Q: What does r2SCAN give for Nb6AlSb [Pm-3]?
A: The net spin moment is 0.16 μB per atom.

Q: What does r2SCAN give for orthorhombic AlCu<sub>5</sub>Pt<sub>6</sub> [Cmmm]?
A: The mean Bader charge on platinum atoms is -0.69 e, the mean Bader charge on copper atoms is 0.38 e and the mean Bader charge on aluminum atoms is 2.21 e.